{"compound": "Ru", "space_group": "P63/mmc", "system": "solute W on the (0001) surface, unreconstructed, with the B step (close-packed, with a triangular microfacet), on the vicinal (01-19) surface with terraces 10.5 Å wide on average, between A and B steps in turn, one W per 8.1 Å of step, with W in place of a top-layer Ru atom at the step's foot", "method": "RPBE on rescaled PBEsol geometries", "W magnetic moment [Bohr magnetons]": 0.0}